When a surface Hf atom (bonded to 6 O, and to Cl of the adsorbate; 3.1 Å below the adsorbate-free surface's top heavy atom) beside the adsorbed product of the step O-H* + ZrCl4 → O-ZrCl3* + HCl on amorphous HfO2 with 6.7 OH per nm² (coverage 0.84 per nm²) is calculated with r2SCAN ΔSCF on r2SCAN+rVV10 geometries (remark: its lab check passed, but had no case like this; one small patch, and a learned potential made the glass; the product may have lower forms; less sure for a transition metal in a compound), the ΔBE(Hf 4f7/2) vs. the substrate peak is 0.53 eV, the initial-state component of the Hf 4f7/2 binding energy shift with respect to the substrate line is 0.48 eV and the final-state component of the Hf 4f7/2 CLS (referenced to the substrate line) is 0.05 eV.